Calculated properties

diffusion of Ru along the fcc Rh Σ5 (310)[001] symmetric tilt GB by r2SCAN meta-GGA (remark: this method missed its lab check; not relaxed in its magnetic state) -> segregation energy relative to the most stable site in bulk Rh (negative = favourable) -0.09 eV
N2H4 on Ru(0001) with 5.9 preadsorbed CH3 per nm², surface cell area 1.02 nm² by rev-vdW-DF2 -> Bader charge on the adsorbate (net) 0.18 e, adsorption-induced work function change -0.55 eV, top harmonic vibrational frequency of the adsorbed species 3373 1/cm
splitting of chemisorbed CH3CHCH into adsorbed CH2CHCH and a hydrogen adatom on Al-terminated NiAl(100) by RPBE//rev-vdW-DF2 (remark: not checked against measurements) -> surface reaction energy ΔE, each adsorbate in its own cell -0.34 eV
clean 4H-SiC(11-20) surface, C atom (bonded to 2 O and C, and to C of the surface) of intact adsorbed acetic acid, coverage = 0.93/nm2 by HSE06 ΔSCF on r2SCAN+rVV10 geometries (remark: not checked against measurements; at best metastable, as a reacted form is lower) -> C 1s XPS chemical shift referenced to the C atom bonded to C and 2 O in the free AcOH molecule -1.89 eV
a Si dangling bond (backed by two Si and one O) near the interface of SiO2 on Si0.75Ge0.25(001) strained to Si, 0.7 Å into the Si0.75Ge0.25 from interface 2, total charge 0, reaction: Si• + HF → Si-F + H by r2SCAN+rVV10 (remark: one path at one site in one model; not checked against measurements) -> reaction energy ΔE_r with non-interacting reactants and non-interacting products 0.08 eV
IrAl (Pm-3m, No. 221), vacancy-mediated Cr diffusion, on the Ir sublattice, in a pair with one Ir vacancy by RPBE on r2SCAN geometries (remark: not checked against measurements) -> solute–vacancy binding energy (positive = attractive) -0.07 eV
reconstructed bare β-Si3N4(0001), one impact of a neutral 25 eV Ar atom, incident along the normal, aimed at a point 0.1 Å from the highest Si atom, on a line that passes 0.10 Å from Si 0.6 Å below the top and 1.66 Å from N at the top, slab at 0 K, at the moment of the greatest force on the projectile by RPBE on r2SCAN geometries (remark: not checked against measurements; one trajectory, not a mean) -> potential energy U, with U = 0 for the slab at rest and the projectile infinitely far away 15.19 eV
CuI(g) + CH3CH(CH3)OH(g) → Cu(CH3CH(CH3)O)(g) + HI(g) by PW6B95-D3(BJ)//ωB97X-D3(BJ) (remark: the same calculation in ωB97M-V missed its lab check on transition metals' reaction enthalpies) -> ΔH of reaction at 298 K 164.2 kJ mol⁻¹
bare amorphous HfO2 plus 15.1 HF/nm², recoil ejection of HfF3 from the surface, surface-normal impulse toward the vacuum on all of HfF3, linked to the slab by 3 Hf–F bonds, its Hf located 1.54 Å below the uppermost atom, 1.19 nm² cell at 0 K by r2SCAN meta-GGA (remark: not checked against measurements; a learned potential made the glass) -> E_removal (neutral HfF3 to infinite separation, unrelaxed) 11.00 eV
near-interface Ga vacancy in a pseudomorphic Al0.25Ga0.75N/GaN(0001) heterostructure, 4.2 Å into the GaN from interface 2 (N-face (000-1) GaN against Al0.25Ga0.75N), site bonded to 4 N by TASK (remark: one site in one model; a metastable level in HSE06; the defect moves or rebonds away from this site; includes a wider rearrangement of the stack; the same calculation in HSE06 missed its lab check) -> thermodynamic charge transition level ε(+3/+2) referenced to the GaN valence band maximum 0.62 eV
O vacancy close to the Ge(001)/HfO2 interface, 1.2 Å into the amorphous HfO2 from interface 1, the upper (001) face of Ge against HfO2, at a site bonded to 1 Ge + 1 Hf, Fermi level at the VBM of Ge, against O2 molecules by HSE06 hybrid DFT (remark: one site in one model; includes a wider rearrangement of the stack; the defect moves or rebonds away from this site; not converged with the cell's size; a lower structure may be missing; not checked against measurements) -> defect formation energy in charge state +2 -0.54 eV
Ca,Ta-codoped polar orthorhombic Hf0.5Zr0.5O2 (Pca2₁) with 3.12% Ca and 6.25% Ta on the cation sites, fully relaxed Zr15Hf14Ta2CaO64 supercell, one special quasi-random structure by r2SCAN+rVV10 (remark: not checked against measurements) -> Hill bulk modulus, B_H 215 GPa, VRH shear modulus 112 GPa